Calculated properties

formula, space group, system, method, remark, result
GaNbO4, Cmmm, "+1.5% biaxial strain in the (001) plane, other dimensions held", PET-OMat-S+D3(BJ) (machine-learned potential), -, strain energy per atom 6.230 meV per atom; ⟨σ∥⟩ (tension positive) 5.633 GPa
ScGaO3, C2/m, "-3% uniaxial strain along [100], other dimensions held", PET-OMat-S+D3(BJ) (machine-learned potential), -, strain energy per atom 7.092 meV per atom; stress along the uniaxial loading direction (positive for tension) -6.524 GPa
InAl2As3, P3m1, +2.4% uniaxial strain along [0001], PBE+D3(BJ), -, strain energy per atom 5.022 meV per atom; stress along the uniaxial loading direction (positive for tension) 2.710 GPa
ordered Zr0.5Ti0.5Si2, F222, +3% shear strain between [100] and [010], PET-MAD-S 1.6 (machine-learned potential), -, strain energy per atom 2.869 meV per atom; shear stress τ 2.056 GPa
TiVO4, P-421m, "+2% uniaxial strain along [110], other dimensions held", PET-OMat-S (machine-learned potential), -, strain energy per atom 5.514 meV per atom; stress along the uniaxial loading direction (positive for tension) 8.173 GPa
Zn3InAlO6, R3m, "-3.6% uniaxial strain along [1-100], other dimensions held", DFT (PBEsol), -, strain energy per atom 11.82 meV per atom; stress along the uniaxial loading direction (positive for tension) -8.871 GPa
LiNbO3-type MnTiO3, -, "+3% biaxial strain in the (0001) plane, other dimensions held", rigid-ion Morse (force field), -, strain energy per atom 24.95 meV per atom; ⟨σ∥⟩ (tension positive) 11.51 GPa
Ca4ZnO5, I4/mmm, "+1.6% uniaxial strain along [001], other dimensions held", PET-OMat-S (machine-learned potential), -, strain energy per atom 2.036 meV per atom; stress along the uniaxial loading direction (positive for tension) 2.927 GPa
Pd2Ni2AuIn5, Pm, -1% biaxial strain in the (001) plane, PET-MAD-S 1.6 (machine-learned potential), -, strain energy per atom 1.703 meV per atom; ⟨σ∥⟩ (tension positive) -1.493 GPa
wurtzite BeTe, P63mc, -1.5% biaxial strain in the (0001) plane, RPBE, -, strain energy per atom 4.967 meV per atom; ⟨σ∥⟩ (tension positive) -2.128 GPa
Mg4ZrSnO8, P2/m, +4.5% biaxial strain in the (001) plane, r2SCAN meta-GGA, -, strain energy per atom 34.49 meV per atom; ⟨σ∥⟩ (tension positive) 9.599 GPa
AgInAsCl, P3m1, +2% biaxial strain in the (0001) plane, PET-MAD-S 1.6 (machine-learned potential), -, strain energy per atom 5.265 meV per atom; ⟨σ∥⟩ (tension positive) 1.493 GPa
BiVBr6, -, "sheet, +3% uniaxial strain along a shortest lattice vector, other dimensions held", SevenNet-l3i5 (machine-learned potential), -, strain energy per atom 2.072 meV per atom; uniaxial stress (tension positive) 0.419 N/m
La2LuAlO6, C2/m, -1.6% uniaxial strain along [001], MACE-MPA-0+D3(BJ) (machine-learned potential), -, strain energy per atom 2.685 meV per atom; stress along the uniaxial loading direction (positive for tension) -4.252 GPa
Cs2O, R-3m, +3% uniaxial strain along [1-100], DFT (PBE), -, strain energy per atom 1.533 meV per atom; stress along the uniaxial loading direction (positive for tension) 0.443 GPa
ScInN2, P-6m2, "+3.6% uniaxial strain along [0001], other dimensions held", DFT (PBE), -, strain energy per atom 10.43 meV per atom; stress along the uniaxial loading direction (positive for tension) 6.292 GPa
NiCo5Pd2, P3m1, -3% biaxial strain in the (0001) plane, EAM (force field), -, strain energy per atom 24.09 meV per atom; ⟨σ∥⟩ (tension positive) -11.39 GPa
SbPO5, C2/c, +2.4% shear strain between [010] and [100], PET-OMAD-S (machine-learned potential), -, strain energy per atom 1.080 meV per atom; shear stress τ 1.126 GPa
Sc2GeSiO7, Cm, -0.8% biaxial strain in the (001) plane, rigid-ion Morse (force field), -, strain energy per atom 1.024 meV per atom; ⟨σ∥⟩ (tension positive) -1.708 GPa
FePt2Cu, Pmmm, "+2% uniaxial strain along [010], other dimensions held", EAM (force field), -, strain energy per atom 4.095 meV per atom; stress along the uniaxial loading direction (positive for tension) 5.112 GPa
BN, Fmm2, +2.4% uniaxial strain along [100], HSE06 hybrid DFT, doubtful: it includes the strain energy of another functional's geometry, strain energy per atom 20.49 meV per atom
Fe2Co3Ni3, P-4m2, -0.8% biaxial strain in the (001) plane, MACE-MPA-0 (machine-learned potential), -, strain energy per atom 0.896 meV per atom; ⟨σ∥⟩ (tension positive) -1.639 GPa
Sr2TiSnO6, I4/m, -4.5% biaxial strain in the (100) plane, optB88-vdW, -, strain energy per atom 58.13 meV per atom; ⟨σ∥⟩ (tension positive) -17.20 GPa
YSc6N7, C2/m, +1% biaxial strain in the (010) plane, MACE-MPA-0+D3(BJ) (machine-learned potential), -, strain energy per atom 3.283 meV per atom; ⟨σ∥⟩ (tension positive) 4.413 GPa
Cd2SeTe, R3m, -2% biaxial strain in the (0001) plane, DFT (PBE), -, strain energy per atom 5.903 meV per atom; ⟨σ∥⟩ (tension positive) -1.461 GPa
LaYO3, P3m1, "+2% uniaxial strain along [0001], other dimensions held", MACE-MPA-0 (machine-learned potential), -, strain energy per atom 2.622 meV per atom; stress along the uniaxial loading direction (positive for tension) 2.744 GPa
Li2GeS3, Cc, +1.12% shear strain between [001] and [010], PET-OMAD-S+D3(BJ) (machine-learned potential), -, strain energy per atom 0.160 meV per atom; shear stress τ 0.245 GPa
Pt4Pd, C2/m, -0.5% biaxial strain in the (001) plane, MACE-MPA-0 (machine-learned potential), -, strain energy per atom 0.564 meV per atom; ⟨σ∥⟩ (tension positive) -1.147 GPa
MnRuPt3Ni3, P4mm, +1% biaxial strain in the (001) plane, SevenNet-0 (machine-learned potential), doubtful: it relaxed to a cell whose proportions differ from the given one's by over 8%, strain energy per atom 0.720 meV per atom; ⟨σ∥⟩ (tension positive) 0.860 GPa
ordered Cd0.5Zn0.5Te, P3m1, +3% biaxial strain in the (0001) plane, r2SCAN meta-GGA, -, strain energy per atom 13.50 meV per atom; ⟨σ∥⟩ (tension positive) 2.288 GPa
ordered Sn0.25Si0.25Ge0.5, I-42d, +1% uniaxial strain along [001], GFN1-xTB (tight binding), -, strain energy per atom 0.503 meV per atom; stress along the uniaxial loading direction (positive for tension) 0.641 GPa
Ta2O5, Pmmn, -0.75% uniaxial strain along [010], PET-OMAD-S (machine-learned potential), doubtful, strain energy per atom 0.609 meV per atom; stress along the uniaxial loading direction (positive for tension) -1.888 GPa